When F diffusion along the Σ13 (431)[-111] symmetric tilt grain boundary in bcc Mo is calculated with r²SCAN (remark: this method missed its lab check), the Em of interstitial F along [-111] is 0.70 eV and the Em of interstitial F along [2-57] is 1.69 eV.